First-principles data

Al2BP3 [Cm, no. 8], neutral vacancy on the B sublattice (site 2 of 2), vs. pure elements, 72 atoms/cell; DFT (r2SCAN); formation enthalpy 2.89 eV
Cs2CdS2 [Ibam, no. 72], P replacing S, substituted fraction x = 1/12; r²SCAN+D3(BJ)-ATM; total magnetic moment per cell 1 μB; largest local spin magnetic moment μ_spin 0.549 μB